Q: What does RPBE//r2SCAN+rVV10 give for the reaction O-H* + Hf(MeCp)2Me(OMe) → O-Hf(MeCp)2(OMe)* + CH4 (first ligand exchange) on α-cristobalite SiO2(101) terminated by 4.9 non-geminal single silanol groups per nm² (surface supercell of 1.63 nm²) (remark: not checked against measurements)?
A: The adsorption energy before reaction (negative if bound) is 0.27 eV, the energy of the separated products relative to the separated reactants is -1.38 eV, the reaction energy at the most stable site found, from separated reactants to separated products is -1.41 eV, the ΔE_rxn from the separated reactants to the adsorbed products, prior to desorption is -1.09 eV and the energy of desorption of the gaseous product is -0.30 eV.

Task: estimate the HSE06-D3(BJ)//r2SCAN+rVV10 with a CCSD(T) cluster correction result for the etch step (*Si)2(*SiCl)Si• + CH3Cl(g) → (*Si)2(*SiCl)SiCl + CH3(g) (the dangling bond taking Cl from CH3Cl) on Si(100)-(2×1) passivated with one Cl per dimer atom (two per dimer) (cell area 1.18 nm²) (remark: not checked against measurements).
Answer: adsorption energy before reaction (negative if bound) -0.27 eV, ΔE (separated reactants → separated products) -0.49 eV, ΔE_rxn (separated reactants → adsorbed products, before desorption) -0.60 eV and ΔE_des of the gaseous product 0.11 eV